Simulation summary

compound	case	method	remark	(+1/0) charge transition level above the VBM of amorphous InGaZnO₄ [eV]
interstitial Zn near the interface of amorphous SiO₂ on amorphous InGaZnO₄ (model 2)	on the a-SiO₂ side, 0.7 Å from interface 1, bonds to O: 4 at charge +2, 4 at charge 0	r2SCAN	one site in one model; a metastable level in HSE06; includes a wider rearrangement of the stack; the same calculation in HSE06 missed its lab check	1.19